Computed values

Q: What does LDA give for Zn₂GaIn₃O₈ [Cm]?
A: The conduction-band effective mass is 0.16 m₀.

Task: estimate the mBJ result for YBiAl₂O₆ [P3̄m1].
Answer: conduction-band effective mass 0.58 m₀